Calculated properties

crystal, space group, case, functional, result
PbCdF4, P4/mmm, at 10 GPa, r2SCAN, volume per atom 13.8 Å^3/atom
Ga7P2As3Sb2, Cm, at 0.5 GPa, HSE06, onset energy of strong light absorption (abs. coeff. 10/μm) 2.435 eV; reflectivity at 589 nm 34.63 %; index of refraction at 589 nm 3.845; imaginary part of the refractive index at 589 nm 0.237; index of refraction at 193 nm 1.491; imaginary part of the refractive index at 193 nm 2.854